ScB2N3 (C2/m); r2SCAN+rVV10 (remark: doubtful: it includes the strain energy of another functional's geometry); formation enthalpy -1.1 eV/atom
VSn2S5Se (No. 156), -2.4% uniaxial strain along [1-100], other dimensions held; rev-vdW-DF2; mean nearest-neighbour (NN) spacing 2.505 Å; d_min(Sn–first shell) 2.540 Å; d_max from Sn to its first coordination shell 2.564 Å
BiSb3Se4Te2, two-dimensional crystal, +1.6% biaxial strain in its plane; DFT-PBE; VBM depth below vacuum 5.7 eV
rock salt LiH, -1.6% uniaxial strain along [111]; DFT-PBEsol; cell parameter a 3.955 Å; calculated density 0.854 g/cm³; mean nearest-neighbour (NN) spacing 1.977 Å; d_min(H–first shell) 1.977 Å; d_max from H to its first coordination shell 1.977 Å; mean strain normal to the load axis 0.102 %; vs measured: unstrained LiH (rock salt, Fm-3m): density = 0.77 g/cm³ (X-ray density); unstrained LiH (rock-salt, Fm-3m): a = 4.07 Å (single crystal, 298 K, deuteride, 6LiD isotopic composition, x-ray diffraction)
PdAu (No. 221), on the lattice of PdCu; DFT-PBE; electronic DOS in a window of about ±0.2 eV centered on the Fermi energy 0.519 states/eV per atom; mean magnitude of the group velocity on the Fermi surface 5.843 10⁵ m/s
L12 NbRu3 (Pm-3m), -2.4% biaxial strain in the (001) plane, other dimensions held; DFT (r2SCAN); electronic DOS in a window of about ±0.2 eV centered on the Fermi energy 0.986 states/eV per atom; mean magnitude of the group velocity on the Fermi surface 5.388 10⁵ m/s; strain energy per atom 34.70 meV/atom; mean biaxial stress (tension positive) -17.17 GPa
Ge2Bi2Te5 (No. 8); DFT-PBE; cell parameter a 13.86 Å; b-axis length 6.211 Å; c 9.784 Å; calculated density 6.552 g/cm³; mean nearest-neighbour (NN) spacing 2.878 Å; interaxial angle β in the conventional cell 133.7 deg; vs measured: Ge2Bi2Te5 (trigonal, P-3m1): density = 7.28 g/cm³ (87 K, calculated from lattice parameters)
SnCuO2 (No. 99); DFT (r2SCAN) (remark: doubtful: it includes the strain energy of another functional's geometry); formation enthalpy -0.9 eV/atom